Crystal  Space group  Theory  Result
Mg₂Rh₃Sb  Cmmm, no. 65  r2SCAN  absorptive part of the interband relative permittivity at 3 eV 11; absorptive part of the interband relative permittivity at 5 eV 7.9
Pd7GaAs2Te2  I4/mmm  r2SCAN  closest Pd–As contact distance 2.44 Å; closest Pd–Te contact distance 2.70 Å; closest Pd–Ga contact distance 2.77 Å; dNN(Pd–Pd) 2.77 Å
SrPdGa6  P4/mmm  r2SCAN  bare conduction-electron plasma energy Ep 5.81 eV; minimum Drude plasma frequency over polarization directions 3.74 eV; lowest-energy plasmon 13.44 eV; localized surface plasmon resonance quality factor −ε1/ε2 at 633 nm 0.21; solar energy absorption of an opaque layer 34 %; T_vis of a 10 nm film 22 %
Y₂ScGaO  P4/mmm, no. 123  r2SCAN  optical dielectric constant (real part, 633 nm) -2.1; imaginary dielectric function ε2(633 nm) 26
Zr4IrAg  P4/mmm  r2SCAN  absorptive part of the interband relative permittivity at 0.5 eV 64; absorptive part of the interband relative permittivity at 0.75 eV 58; absorptive part of the interband relative permittivity at 1 eV 45; absorptive part of the interband relative permittivity at 1.25 eV 33; absorptive part of the interband relative permittivity at 1.5 eV 31; absorptive part of the interband relative permittivity at 2 eV 25
YCuGa₂  Cmcm, no. 63  r2SCAN  4p orbital population per Ga atom (occupied states) 2.4; Ga 4p-band center vs. EF (occupied states) -2.83 eV
La₆MgAg₅  Immm, no. 71  r2SCAN  optical dielectric constant (real part, 633 nm) -4.0; imaginary dielectric function ε2(633 nm) 12
Mg₃MoN₃  Cmcm, no. 63  HSE06  calculated smallest valence-to-conduction band separation at the same k-point 0.59 eV